{"formula": "beta-V2O5", "xc": "r²SCAN+rVV10", "frequency of the softest optical mode at the Brillouin-zone center [cm^-1]": 100, "ω_max(Γ) with LO–TO splitting [cm^-1]": 1123, "smallest principal static dielectric constant": 6.03}
{"formula": "AcTlTe2", "sg": "I4_1/amd, #141", "xc": "r²SCAN+rVV10", "frequency of the softest optical mode at the Brillouin-zone center [cm^-1]": 27, "maximum phonon frequency ω_max [cm^-1]": 139}
{"formula": "NaSbTe2", "sg": "R-3m, #166", "xc": "r²SCAN+rVV10", "frequency of the softest optical mode at the Brillouin-zone center [cm^-1]": 65, "ω_max(Γ) with LO–TO splitting [cm^-1]": 183}
{"formula": "Rb2TeI2Cl4", "sg": "I4/m, #87", "xc": "r²SCAN+rVV10", "frequency of the softest optical mode at the Brillouin-zone center [cm^-1]": 31, "ω_max(Γ) with LO–TO splitting [cm^-1]": 277}
{"formula": "PbCl2-type BaBrCl", "sg": "Pnma, #62", "xc": "r²SCAN+rVV10", "frequency of the softest optical mode at the Brillouin-zone center [cm^-1]": 52, "ω_max(Γ) with LO–TO splitting [cm^-1]": 224, "mean polar phonon frequency [cm^-1]": 100}
{"formula": "BeLiF3", "sg": "R3c, #161", "xc": "r²SCAN+rVV10", "frequency of the softest optical mode at the Brillouin-zone center [cm^-1]": 54, "ω_max(Γ) with LO–TO splitting [cm^-1]": 968}
{"formula": "PtRb2S2", "sg": "Immm, #71", "xc": "r²SCAN+rVV10", "frequency of the softest optical mode at the Brillouin-zone center [cm^-1]": 64, "ω_max(Γ) with LO–TO splitting [cm^-1]": 353}
{"formula": "K3VO8", "sg": "I-42m, #121", "xc": "r²SCAN+rVV10", "frequency of the softest optical mode at the Brillouin-zone center [cm^-1]": 58, "ω_max(Γ) with LO–TO splitting [cm^-1]": 966}
{"formula": "AlB5P6O24", "sg": "P-4, #81", "xc": "r²SCAN+rVV10", "frequency of the softest optical mode at the Brillouin-zone center [cm^-1]": 118, "ω_max(Γ) with LO–TO splitting [cm^-1]": 1272}
{"formula": "MoTa2H2", "sg": "C2/m, #12", "xc": "DFT-PBEsol", "frequency of the softest optical mode at the Brillouin-zone center [cm^-1]": 121, "highest Γ-point phonon frequency without LO–TO splitting [cm^-1]": 1542, "ν(H) for oscillation in unison with its own images [cm^-1]": 1300}
{"formula": "ThNI", "sg": "P4/nmm", "xc": "r²SCAN+D4", "frequency of the softest optical mode at the Brillouin-zone center [cm^-1]": 59, "ω_max(Γ) with LO–TO splitting [cm^-1]": 619, "smallest principal static dielectric constant": 6.55}
{"formula": "Mo2NH", "sg": "I41/amd", "xc": "DFT-PBEsol", "frequency of the softest optical mode at the Brillouin-zone center [cm^-1]": -99, "highest Γ-point phonon frequency without LO–TO splitting [cm^-1]": 791}